Calculated properties

formula  symmetry  system  method  result
Ta₂O₅ (tantalum pentoxide)  #65  F on the O site (site 2 of 3), 5% F  PBEsol  a-axis lattice constant 3.845 Å; unit-cell parameter b 12.98 Å; lattice parameter c 3.885 Å; mean dopant-site bond length (CN = 2) 2.028 Å; relative change in mean atomic volume 0.367 %
Li₃CeSb₂  #164  Mg on the Li site (7-fold site), 1 in 27  PBEsol  a-axis lattice constant 4.544 Å; lattice parameter c 7.258 Å; mean dopant-site bond length (CN = 7) 2.881 Å; relative change in mean atomic volume 0.508 %
BaPd₄Bi₂  #136  -  r2SCAN  a-axis lattice constant 8.655 Å; lattice parameter c 4.189 Å
Ba₅SrMg₄  #123  Ca on the Ba site (4-fold site), 1 in 20  r2SCAN  a-axis lattice constant 4.368 Å; lattice parameter c 23.79 Å; mean dopant-site bond length (CN = 4) 3.510 Å; relative change in mean atomic volume -1.519 %